First-principles data

r2SCAN meta-GGA gives AcOF (No. 166) a net magnetic moment μ of 0.00 μ_B/atom.